Computed values

## amorphous ternary oxide containing indium and gallium in a mole ratio of 1 to 5, Ga atom (bonded to 4 O; 2.90 Å from the defect) at interstitial H (charge -1; as a hydroxyl; nearest metals Ga at 2.5 Å, In at 2.7 Å, Ga at 2.7 Å, Ga at 2.9 Å and Ga at 2.9 Å)
r²SCAN results
remark: such values missed their lab check; a learned potential made the glass; metals trap two of the electrons, and in HSE06 such forms are almost never as stable as charge +1
⁷¹Ga C_Q: 15.5 MHz
ηQ: 0.84

## hydroxylated β-Ga2O3(010) surface (5.8 terminal OH nm⁻², 5.8 bridging OH nm⁻²), reaction O-H* + ZrCp(NMe2)3 → O-Zr(C5H5)(NMe2)2* + HNMe2 (first ligand exchange), 1.37 nm² cell
transition-state theory on HSE06-D3(BJ)//r2SCAN+rVV10 results
remark: r2SCAN+rVV10 missed its lab check on barriers; a barrierless path may exist; a lower path may exist
log k (base 10, s⁻¹) referenced to the adsorbed state, T = 100 °C: 9.1
log k (base 10, s⁻¹) referenced to the adsorbed state, T = 200 °C: 9.6
log k (base 10, s⁻¹) referenced to the adsorbed state, T = 300 °C: 10.0
log k (base 10, s⁻¹) referenced to the adsorbed state, T = 400 °C: 10.2